DFT results

Q: What does B3LYP-D4/C-PCM with no outer waters give for aqueous [Ce(HO2)2(H2O)5]²⁺ (distorted tricapped trigonal prismatic, singlet, ligand bound by 2 O and 2 OH, protonated at coordinated O ×2; ligand, in any protonation state: peroxide)?
A: The shortest bond length from Ce to the ligand's O is 2.183 Å, the longest bond length from Ce to the ligand's O is 2.189 Å, the shortest bond length from Ce to the ligand's OH is 2.477 Å, the longest bond length from Ce to the ligand's OH is 2.503 Å, the shortest bond length from Ce to water is 2.486 Å and the longest bond length from Ce to water is 2.549 Å.